DFT results

rock-salt PbSe (Fm-3m), Cu on Pb's site by HSE06 (remark: this method missed its lab check) -> highest stable charge 0.00 e, lowest stable charge -1 e
cubic ordered In0.25Al0.75As (#215), substitutional fluorine impurity at the arsenic site (FAs), alloy with an ordered atomic arrangement by r²SCAN with HSE06 band edges -> highest stable charge 2 e
tetragonal ordered Mg0.5Zn0.5Se (#115), substitutional tungsten impurity at the magnesium site (WMg), alloy with an ordered atomic arrangement by HSE06 -> highest stable charge 2 e, lowest stable charge 0.00 e
ferroelectric orthorhombic ZrO2, substitutional sodium impurity at the zirconium site (NaZr) by r²SCAN with HSE06 band edges (remark: a further charge may be stable) -> highest stable charge 1 e